{"compound": "monoclinic BiSb3Se2Te4", "space_group": "Pm", "method": "r2SCAN+D3(BJ)", "E_mix (ref. Sb2SeTe2 and Bi2SeTe2, both R-3m) [meV atom⁻¹]": 2.141}